Simulation summary

r2SCAN+rVV10 predicts that a wurtzite-structured Ga0.67Sc0.33N(0001) thin film with zirconium (0001) top and bottom electrodes shorted together (8 cation planes thick, ordered alloy with zigzag chains of the rarer cation, hcp Zr strained to fit the film, single domain, at the interface that the polarization points away from) (remark: not checked against measurements; an interface reacted) has a total Bader charge in the interface-side half of the electrode slab of 19.11 e/nm² and a Bader atomic charge averaged over the film's outermost N atoms of -1.88 e.